DFT results

gas-phase dissociation BH(NMe2)⁺ → BH + NMe2⁺ by ωB97M-V//ωB97X-D3(BJ) (remark: not checked against measurements; a ground state's spin is unsure; the ion is taken intact, though it has a lower isomer) => 0 K dissociation energy 7.15 eV
gas-phase dissociation B(vinyl)Cl2⁻ → BCl2⁻ + C2H3 by ωB97M-V//ωB97X-D3(BJ) (remark: not checked against measurements) => 0 K dissociation energy 4.29 eV
the gas-phase dissociation n-C4H10⁺ → nBu + H⁺, parent molecule: butane by ωB97M-V//ωB97X-D3(BJ) (remark: not checked against measurements) => 0 K dissociation energy 7.60 eV
removal of one neutral CO fragment from the free Co(CO)(NO)(N2)⁻ ion to leave Co(NO)(N2)⁻ by ωB97M-V//ωB97X-D3(BJ) (remark: not checked against measurements; the double hybrid and the other functionals disagree; spin-contaminated) => 0 K dissociation energy 1.35 eV